Computed values

glassy Si$_{0.76}$Zr$_{0.24}$O$_2$ was studied in r2SCAN (remark: a learned potential made the glass), where its low-frequency dielectric constant equals 6.12.
amorphous Ge39Se48Te13 was studied in r2SCAN (remark: a learned potential made the glass), where its low-frequency dielectric constant equals 13.8.
amorphous In86Mg14 oxide was studied in r2SCAN (remark: a learned potential made the glass), where its low-frequency dielectric constant equals 17.1.
glassy Al$_{0.59}$Sc$_{0.41}$O$_{1.5}$ was studied in r2SCAN (remark: a learned potential made the glass), where its low-frequency dielectric constant equals 13.1.
Within r2SCAN, glassy Sn$_{0.64}$Al$_{0.17}$Zn$_{0.13}$Hf$_{0.06}$O$_{1.785}$ (remark: a learned potential made the glass) is found to have a low-frequency dielectric constant of 15.4.
amorphous In56Sn24W20 oxide was studied in r2SCAN (remark: a learned potential made the glass), where its low-frequency dielectric constant equals 18.6.
Within r2SCAN, glassy Ga$_{0.14}$Sb$_{0.25}$Te$_{0.61}$ (remark: a learned potential made the glass) is found to have a low-frequency dielectric constant of 31.1.
Within r2SCAN, glassy Hf$_{0.85}$Nb$_{0.1}$Al$_{0.05}$O$_{2.025}$ (remark: a learned potential made the glass) is found to have a low-frequency dielectric constant of 17.6.
Within r2SCAN, glassy Si–C–H (36 at.% Si, 29 at.% C and 35 at.% H, mass density 2.078 g cm⁻³) (remark: a learned potential made the glass) is found to have a low-frequency dielectric constant of 7.26.
Within r2SCAN, glassy La$_{0.57}$Si$_{0.33}$Al$_{0.1}$O$_{1.665}$ (remark: a learned potential made the glass) is found to have a low-frequency dielectric constant of 15.9.
Within r2SCAN, amorphous Al42Si32La26 oxide (remark: a learned potential made the glass) is found to have a low-frequency dielectric constant of 11.9.
amorphous Ti43Al37Zr20 oxide was studied in r2SCAN (remark: a learned potential made the glass), where its low-frequency dielectric constant equals 20.1.